Computed values

Ac3VN5 [I4/mcm], (101) surface
functional: r²SCAN
surface energy: 1.01 J/m²

rhombohedral MgCa3Te4 [#166]
functional: r²SCAN
volume: 30.9 Å³ per atom